Computed values

Ba$_{2}$C$_{3}$ (C2/m, monoclinic) by r2SCAN → mass per unit volume 4.39 g/cm³, E$_{coh}$ per atom 5.52 eV atom⁻¹
Bi$_{3}$O$_{2}$S$_{3}$ (I4/mmm, tetragonal) by r2SCAN+D4 → mass per unit volume 7.61 g/cm³, decomposition energy ΔE$_{d}$ (compound minus competing phases) 32 meV atom⁻¹
Rb$_{3}$Mg$_{3}$CH$_{3}$Br$_{8}$ (Pnma, orthorhombic) by r2SCAN+rVV10 → mass per unit volume 3.69 g/cm³, decomposition energy ΔE$_{d}$ (compound minus competing phases) 47 meV atom⁻¹, E$_{coh}$ per atom 3.32 eV atom⁻¹
KCaVO4 (Pnma) by r2SCAN → mass per unit volume 3.22 g/cm³, E$_{coh}$ per atom 5.56 eV atom⁻¹
AgY$_{15}$Ba$_{32}$O$_{48}$F$_{16}$ (Cm, monoclinic) by r2SCAN → mass per unit volume 5.53 g/cm³, decomposition energy ΔE$_{d}$ (compound minus competing phases) 7 meV atom⁻¹, E$_{coh}$ per atom 5.90 eV atom⁻¹
YRh2Si (P63/mmc) by r2SCAN → mass per unit volume 8.10 g/cm³, decomposition energy ΔE$_{d}$ (compound minus competing phases) 21 meV atom⁻¹, E$_{coh}$ per atom 5.98 eV atom⁻¹, electronic density of states at the Fermi level N(E$_{F}$) 0.34 per eV per atom
Fe$_{2}$Si$_{4}$O$_{11}$ (P$\bar{1}$, triclinic) by r2SCAN+U → mass per unit volume 2.80 g/cm³, decomposition energy ΔE$_{d}$ (compound minus competing phases) 66 meV atom⁻¹
SnHf$_{2}$K$_{2}$O$_{7}$ (Pnma, orthorhombic) by r2SCAN → mass per unit volume 6.44 g/cm³, decomposition energy ΔE$_{d}$ (compound minus competing phases) 7 meV atom⁻¹, E$_{coh}$ per atom 5.96 eV atom⁻¹
Ni2Pt4Si3 (I4/mmm) by r2SCAN → mass per unit volume 12.65 g/cm³, decomposition energy ΔE$_{d}$ (compound minus competing phases) 50 meV atom⁻¹, E$_{coh}$ per atom 5.74 eV atom⁻¹, electronic density of states at the Fermi level N(E$_{F}$) 0.32 per eV per atom
TaScYb$_{2}$O$_{6}$ (P2$_{1}$/c, monoclinic) by r2SCAN → mass per unit volume 9.11 g/cm³, decomposition energy ΔE$_{d}$ (compound minus competing phases) 13 meV atom⁻¹, E$_{coh}$ per atom 6.79 eV atom⁻¹
VCo$_{2}$Ge (Fm$\bar{3}$m, cubic) by r2SCAN → mass per unit volume 8.55 g/cm³, decomposition energy ΔE$_{d}$ (compound minus competing phases) 37 meV atom⁻¹, E$_{coh}$ per atom 4.74 eV atom⁻¹, electronic density of states at the Fermi level N(E$_{F}$) 0.73 per eV per atom
IrMgBa (P4/nmm, tetragonal) by r2SCAN+rVV10 → mass per unit volume 7.91 g/cm³, E$_{coh}$ per atom 4.10 eV atom⁻¹, electronic density of states at the Fermi level N(E$_{F}$) 0.52 per eV per atom
BeGeAsP (Cc, monoclinic) by r2SCAN → mass per unit volume 4.19 g/cm³, decomposition energy ΔE$_{d}$ (compound minus competing phases) 3 meV atom⁻¹, E$_{coh}$ per atom 3.77 eV atom⁻¹
Th3ON2Te2 (P-4m2) by r2SCAN+rVV10 → mass per unit volume 9.35 g/cm³, decomposition energy ΔE$_{d}$ (compound minus competing phases) 10 meV atom⁻¹, E$_{coh}$ per atom 6.93 eV atom⁻¹
skutterudite Fe$_{4}$PrAs$_{12}$ by r2SCAN → mass per unit volume 7.33 g/cm³, decomposition energy ΔE$_{d}$ (compound minus competing phases) -2 meV atom⁻¹, electronic density of states at the Fermi level N(E$_{F}$) 0.33 per eV per atom
Ca2PbZrO6 (P21/c) by r2SCAN → mass per unit volume 5.95 g/cm³, decomposition energy ΔE$_{d}$ (compound minus competing phases) 12 meV atom⁻¹, E$_{coh}$ per atom 5.74 eV atom⁻¹
VY$_{6}$O$_{12}$ (R$\bar{3}$, rhombohedral) by r2SCAN → mass per unit volume 5.17 g/cm³, decomposition energy ΔE$_{d}$ (compound minus competing phases) 99 meV atom⁻¹, E$_{coh}$ per atom 6.83 eV atom⁻¹, electronic density of states at the Fermi level N(E$_{F}$) 0.45 per eV per atom
Rh$_{6}$Na$_{11}$RbF$_{36}$ (P3, trigonal) by r2SCAN → mass per unit volume 3.82 g/cm³, decomposition energy ΔE$_{d}$ (compound minus competing phases) 34 meV atom⁻¹, E$_{coh}$ per atom 3.77 eV atom⁻¹
Sn$_{15}$AlCd$_{7}$MoMg$_{8}$As$_{32}$ (P$\bar{4}$, tetragonal) by r2SCAN+rVV10 → mass per unit volume 5.01 g/cm³, decomposition energy ΔE$_{d}$ (compound minus competing phases) 41 meV atom⁻¹, E$_{coh}$ per atom 3.14 eV atom⁻¹
Hg$_{2}$Ca$_{2}$N (R$\bar{3}$m, rhombohedral) by r2SCAN+rVV10 → mass per unit volume 7.51 g/cm³, decomposition energy ΔE$_{d}$ (compound minus competing phases) -33 meV atom⁻¹, E$_{coh}$ per atom 2.88 eV atom⁻¹, electronic density of states at the Fermi level N(E$_{F}$) 0.30 per eV per atom
PtRuLaSi$_{2}$ (P4/nmm, tetragonal) by r2SCAN → mass per unit volume 9.11 g/cm³, decomposition energy ΔE$_{d}$ (compound minus competing phases) 8 meV atom⁻¹, E$_{coh}$ per atom 6.12 eV atom⁻¹, electronic density of states at the Fermi level N(E$_{F}$) 0.43 per eV per atom
Sn$_{5}$Sr$_{4}$As$_{6}$ (P3m1, trigonal) by r2SCAN+rVV10 → mass per unit volume 5.38 g/cm³, decomposition energy ΔE$_{d}$ (compound minus competing phases) 73 meV atom⁻¹, E$_{coh}$ per atom 3.64 eV atom⁻¹, electronic density of states at the Fermi level N(E$_{F}$) 0.20 per eV per atom
GaRh$_{3}$Sb (P$\bar{6}$m2, hexagonal) by r2SCAN → mass per unit volume 10.07 g/cm³, decomposition energy ΔE$_{d}$ (compound minus competing phases) 125 meV atom⁻¹, E$_{coh}$ per atom 4.71 eV atom⁻¹, electronic density of states at the Fermi level N(E$_{F}$) 0.89 per eV per atom
WMgSiO$_{6}$ (P312, trigonal) by r2SCAN → mass per unit volume 6.57 g/cm³, decomposition energy ΔE$_{d}$ (compound minus competing phases) 193 meV atom⁻¹, E$_{coh}$ per atom 6.07 eV atom⁻¹